r2SCAN predicts that AlCa₂Pt₂ in Fdd2, No. 43 has a density of 7.65 g/cm³, an energy above competing phases of 29 meV/atom, a cohesive energy of 4.88 eV/atom and a states at Fermi level of 0.40 per eV per atom.